First-principles data

stannite-type Cu2ZnSnSe4
functional: DFT-r2SCAN
formation energy of the most stable exchange antisite pair: 0.13 eV

AgSn3Te4 (R-3m), elements: metals
functional: r2SCAN+rVV10
formation energy of the most stable exchange antisite pair: 0.07 eV

Gd2Co2Al (Immm)
functional: DFT-r2SCAN
formation energy of the most stable exchange antisite pair: 0.26 eV

Mg2InN (P6_3/mmc)
functional: DFT-r2SCAN
formation energy of the most stable exchange antisite pair: 1.30 eV

Fe3Ir8 (C2/m)
functional: DFT-r2SCAN
formation energy of the most stable exchange antisite pair: 0.27 eV

LuRh7 (Fm-3m)
functional: DFT-r2SCAN
formation energy of the most stable exchange antisite pair: 1.25 eV

AlGeTe3 (P-31m)
functional: DFT-r2SCAN
formation energy of the most stable exchange antisite pair: 1.05 eV

Fe3Ir13 (Im-3m), elements: metals
functional: DFT-r2SCAN
formation energy of the most stable exchange antisite pair: -0.18 eV

MoZn (Fd-3m)
functional: DFT-r2SCAN
formation energy of the most stable exchange antisite pair: 1.45 eV

TiMnFe4 (F-43m)
functional: DFT-r2SCAN
formation energy of the most stable exchange antisite pair: 0.43 eV

ZrMoN2 (Pnma)
functional: DFT-r2SCAN
formation energy of the most stable exchange antisite pair: 2.32 eV

PdGeTe4 (P2/m)
functional: r2SCAN+rVV10
formation energy of the most stable exchange antisite pair: 0.28 eV